Simulation summary

We ran r2SCAN ΔSCF on r2SCAN+rVV10 geometries on a surface Zr atom (bonded to 6 O and 2 H, and to B of the adsorbate; 1.3 Å below the adsorbate-free surface's top heavy atom) beside reacted B2H6 (rearranged) on clean monoclinic ZrO₂(1̄11) surface (coverage 0.75 per nm²) (remark: its lab check passed, but had no case like this; its calibration, in a metal, may not carry over; other products may be lower; less sure for a transition metal in a compound) and found that its Zr 3d5/2 XPS peak position on a binding-energy scale zeroed at the adsorbate-free surface's vacuum level and calibrated with one measured line is 186.80 eV.